Formula  Space group  Method  DOS within ~0.2 eV of E$_F$ [states/eV per atom]  Hill shear modulus [GPa]  E$_{Hill}$ [GPa]  Direction-averaged Drude plasma frequency [eV]  Bulk resistivity × MFP, directional mean [10⁻¹⁶ Ω m²]  ν$_{VRH}$
Cu$_3$Pd$_2$  C2/m, monoclinic  DFT (PBEsol)  0.338  54.90  149.7  5.659  11.38  0.363